Calculated properties

formula, space group, functional, E_f [eV atom⁻¹]
Ba₄CrHfMo₂O₁₂, R3̄m, DFT (r2SCAN), -2.92